Calculated properties

Calculations on In₂GaAlP₄ (space group P3m1, trigonal) with PET-OMAD-S (machine-learned potential) yield an elastic constant C44 of 29.29 GPa, a Poisson's ratio (Hill average) of 0.292, a Vickers hardness (empirical estimate) of 5.227 GPa, a longitudinal speed of sound in a polycrystal of 5.361 km/s, a transverse speed of sound in a polycrystal of 2.906 km/s and an elastic Debye temperature of 340.5 K. Calculations on Hg₃Cd₂S₅ (space group R3̄m, rhombohedral) with DFT-PBEsol (remark: doubtful) yield a density of states within about 0.2 eV of the Fermi level of 0.360 states/eV per atom. Calculations on Li2ZnGeTe4 (space group I-42m) with DFT-HSE06 yield a formation energy of -0.6 eV/atom. Calculations on Sn₇S₆Se (space group R3̄, rhombohedral) with PET-MAD-S 1.6 (machine-learned potential) yield a volume of 25 Å³/atom. Calculations on C16H4Br4N4 (space group P-1) with r²SCAN+D3(BJ) (remark: doubtful) yield an electron effective mass of 2.76 m_e. Calculations on Kr (space group P6₃/mmc, hexagonal) with HSE06+D3 (remark: doubtful: two programs disagree under rev-vdW-DF2) yield a volume of 56 Å³/atom. Calculations on Ca₂ScBiSn₂O₉ (space group Cmmm, orthorhombic) with DFT-r2SCAN yield an onset of strong absorption (10 per μm) of 3.374 eV, a reflectance at 589 nm of 15.87 %, a refractive index at 589 nm of 2.324, an extinction coefficient at 589 nm of 0.000, a refractive index at 193 nm of 2.148 and an extinction coefficient at 193 nm of 0.931. With DFT-r2SCAN, we obtain for Y₂BiO₂ (space group I4/mmm, tetragonal) (+1.2% uniaxial strain along [100]) a density of states within about 0.2 eV of the Fermi level of 0.120 states/eV per atom, an energy relative to the unstrained cell of 0.625 meV/atom and a uniaxial stress, positive in tension of 0.737 GPa. Calculations on Ca3Cu2Cd2P4 (space group P-3m1) (on the lattice of Ca3Cu2Zn2P4) with DFT-r2SCAN yield a bulk modulus of 97 GPa. With DFT-r2SCAN, we obtain for Sr₂HfTiSe₆ (space group P4mm, tetragonal) (at 0.5 GPa) a change in volume of -1.016 %. With SevenNet-0+D3(BJ) (machine-learned potential), we obtain for Pb3Sc4O9 (space group R3) a lowest optical phonon at the zone centre (negative if imaginary) of -41.14 cm⁻¹. With DFT-r2SCAN, we obtain for Hf₃TiP₄ (space group P3m1, trigonal) a density of states within about 0.2 eV of the Fermi level of 0.291 states/eV per atom. Calculations on Ba3Ga4Si2 (space group C2/m) with vdW-DF yield a theoretical band gap of 0.0 eV. Calculations on ZrTiSe₂S₂ (space group P2/m, monoclinic) (-0.75% biaxial strain in the (100) plane) with SCAN+rVV10 yield a theoretical smallest direct gap of 0.322 eV. Calculations on CdAlPS (space group R3m, rhombohedral) with RPA@r²SCAN yield a formation energy of -0.8 eV/atom. Calculations on Sn₂GeSiO₈ (space group I4̄, tetragonal) with SevenNet-0 (machine-learned potential) yield a shear modulus (Hill average) of 43.14 GPa, a Young's modulus (Hill average) of 119.8 GPa, an elastic constant C11 of 331.3 GPa, an elastic constant C12 of 196.3 GPa, an elastic constant C13 of 125.0 GPa and an elastic constant C33 of 183.7 GPa.